First-principles data

amorphous SiO₂ with 4.1×10¹⁴ OH/cm², reaction O-H* + Ru(C6H6)(chd) → O-Ru(C6H6)(chd·H)* (Ru(C6H6)(chd) = (benzene)(1,3-cyclohexadiene)ruthenium) at a full inhibitor layer of (dimethylamino)trimethylsilane (bound by SiMe3(NMe2) + H* → SiC3H9* + C2H7N; 2.8 per nm²), less one molecule per cell,, 1.45 nm² cell, gas at 10 Pa by transition-state theory on r2SCAN+rVV10 (remark: not checked against measurements; an unconfirmed saddle; one patch of a glass that a learned potential made; the product can fall back, so it assumes a further step that takes 1 s; the slab has a lower form; with estimated vibrations) => log10 of the net rate per site in s⁻¹ at 150 °C, ignoring competing reactions -15.5, log10 of the net rate per site in s⁻¹ at 250 °C, ignoring competing reactions -15.5, log10 of the net rate per site in s⁻¹ at 350 °C, ignoring competing reactions -15.4